Task: estimate the HSE06 result for SrFeBP2O8(OH)2 [C2/c].
Answer: calculated minimum direct band gap 3.92 eV

Q: What does r2SCAN give for ZrSn(BO$_{3}$)$_{2}$ [No. 148]?
A: The calculated minimum direct band gap is 3.80 eV and the calculated electronic band gap E$_{g}$ with SOC included is 3.70 eV.

Task: estimate the HSE06 result for orthorhombic erbium cobaltate (remark: 4f levels left out).
Answer: calculated minimum direct band gap 3.24 eV

Task: estimate the HSE06 result for Ba$_{3}$GeAs$_{4}$ [No. 62].
Answer: calculated minimum direct band gap 1.20 eV and calculated electronic band gap E$_{g}$ with SOC included 1.15 eV

Task: estimate the HSE06 result for LaCmZr$_{2}$O$_{7}$ [No. 74].
Answer: calculated minimum direct band gap 4.91 eV and calculated electronic band gap E$_{g}$ with SOC included 4.35 eV

Q: What does HSE06 give for Cs$_{2}$Li$_{2}$SrBr$_{6}$ [No. 12]?
A: The calculated minimum direct band gap is 5.51 eV and the calculated electronic band gap E$_{g}$ with SOC included is 5.47 eV.

Q: What does HSE06 give for K$_{2}$AlHF$_{4}$ [No. 123]?
A: The calculated minimum direct band gap is 8.05 eV and the calculated electronic band gap E$_{g}$ with SOC included is 7.43 eV.

Task: estimate the r²SCAN+rVV10 result for C$_{16}$H$_{10}$HgN$_{4}$S$_{4}$ [No. 5].
Answer: calculated minimum direct band gap 2.69 eV and calculated electronic band gap E$_{g}$ with SOC included 2.69 eV

Task: estimate the GW (G0W0 from r²SCAN) result for CdBeSe$_{2}$ [No. 33].
Answer: calculated minimum direct band gap 3.24 eV, Z(VBM) 0.79, quasiparticle renormalization factor Z at the CBM 0.81, calculated electronic band gap E$_{g}$ with SOC included 3.13 eV and calculated E$_{g}$^dir (with SOC) 3.13 eV

Task: estimate the r2SCAN result for BiZnF5 [C2/c].
Answer: calculated minimum direct band gap 4.47 eV and calculated electronic band gap E$_{g}$ with SOC included 3.88 eV

Q: What does HSE06 give for NiCoP$_{2}$S$_{6}$ [No. 5]?
A: The calculated minimum direct band gap is 2.89 eV.

Q: What does HSE06 give for FeTiSbO$_{6}$ [No. 163]?
A: The calculated minimum direct band gap is 3.40 eV and the calculated electronic band gap E$_{g}$ with SOC included is 3.37 eV.

Task: estimate the HSE06 result for Zn$_{2}$MnWN$_{4}$ [No. 121].
Answer: calculated minimum direct band gap 2.81 eV and calculated electronic band gap E$_{g}$ with SOC included 2.33 eV

Q: What does r²SCAN+rVV10 give for LiScUSe$_{4}$ [No. 74]?
A: The calculated minimum direct band gap is 0.67 eV and the calculated electronic band gap E$_{g}$ with SOC included is 0.06 eV.

Task: estimate the r2SCAN result for Li$_{2}$GeWO$_{6}$ [No. 146].
Answer: calculated minimum direct band gap 3.31 eV and calculated electronic band gap E$_{g}$ with SOC included 3.23 eV

Task: estimate the HSE06 result for Cs$_{2}$HgAlBr$_{5}$ [No. 107].
Answer: calculated minimum direct band gap 4.01 eV, calculated electronic band gap E$_{g}$ with SOC included 3.80 eV and calculated E$_{g}$^dir (with SOC) 3.88 eV

Task: estimate the HSE06 result for Ag3OF2 [C2/m].
Answer: calculated minimum direct band gap 1.45 eV

Q: What does HSE06 give for Ac2ErTbO6 [P21/c] (remark: 4f levels left out)?
A: The calculated minimum direct band gap is 5.88 eV, the calculated electronic band gap E$_{g}$ with SOC included is 5.73 eV and the calculated E$_{g}$^dir (with SOC) is 5.82 eV.

Task: estimate the HSE06 result for Ba$_{3}$Rh(BO$_{3}$)$_{3}$ [No. 148].
Answer: calculated minimum direct band gap 3.81 eV and calculated electronic band gap E$_{g}$ with SOC included 3.80 eV

Q: What does HSE06 give for PdRb2I2Br2 [Pmm2]?
A: The calculated minimum direct band gap is 2.17 eV, the calculated electronic band gap E$_{g}$ with SOC included is 1.82 eV and the calculated E$_{g}$^dir (with SOC) is 2.06 eV.

Q: What does HSE06 give for SeS [Fddd]?
A: The calculated minimum direct band gap is 2.14 eV and the calculated electronic band gap E$_{g}$ with SOC included is 2.01 eV.

Q: What does HSE06 give for Cs$_{2}$PdH$_{4}$F$_{10}$ [No. 14]?
A: The calculated minimum direct band gap is 4.41 eV and the calculated electronic band gap E$_{g}$ with SOC included is 4.35 eV.

Task: estimate the HSE06 result for K3UPu2S6 [C2/m].
Answer: calculated minimum direct band gap 0.78 eV

Task: estimate the r2SCAN result for K2LaNb6Cl18 [R-3].
Answer: calculated minimum direct band gap 0.40 eV